First-principles data

## Ru (ruthenium metal) (space group P6₃/mmc, no. 194), tungsten as a solute on the (0001) face, W adatom attached to the close-packed A step (square microfacet), one per 8.1 Å of step, unreconstructed vicinal (011̄9) surface, alternating A and B steps, mean terrace width 10.5 Å
DFT (PBEsol) results
remark: converged only to about 0.04 eV
work-function shift Δφ with respect to the clean surface: -0.09 eV

## Rh (metallic rhodium) (space group Fm3̄m, no. 225), atomic hydrogen adsorbed on the (111) surface, H in a mid-terrace hcp site on unreconstructed vicinal (332), coordinated to 3 terrace Rh, close-packed B-type steps (triangular microfacet), terrace width 12.3 Å, one H per 8.0 Å of step
DFT (PBEsol) results
remark: converged only to about 0.04 eV
work-function shift Δφ with respect to the clean surface: 0.00 eV

## Cu (copper) (space group Fm3̄m, no. 225), cobalt as a solute on the (100) face, unreconstructed vicinal (9 1̄ 1) surface, steps along [011], terrace width 11.4 Å, one Co per 7.6 Å of step length, Co substituting for a surface-layer Cu atom at the foot of the step
DFT (PBEsol) results
remark: converged only to about 0.04 eV
work-function shift Δφ with respect to the clean surface: 0.10 eV

## Al (space group Fm-3m), solute Cu on the (111) surface, unreconstructed, with the B step (close-packed, with a triangular microfacet), on the vicinal (332) surface with terraces 13.1 Å wide, one Cu per 8.5 Å of step, with Cu in place of a step-edge Al atom
DFT (PBEsol) results
remark: converged only to about 0.04 eV
work-function shift Δφ with respect to the clean surface: 0.02 eV